DFT results

| Crystal | Functional | Result |
|---|---|---|
| orthorhombic calcium metagermanate perovskite(012) surface | r²SCAN | ionization potential (IP) 6.85 eV |
| indium orthovanadate-V | HSE06 | theoretical band-gap energy 3.05 eV |